Simulation summary

| crystal | case | functional | remark | Δσ_ITS relative to the perfect crystal pulled along the same direction in its primitive cell [%] |
|---|---|---|---|---|
| (103)[010] symmetric tilt grain boundary in C11b MoSi2 | T = 0 K, tension along the boundary normal with fixed in-plane cell, bicrystal of 36 sites, 3.2 Å wide at its narrowest, 12 Å boundary separation | DFT-PBEsol | not checked against measurements | -16.7 |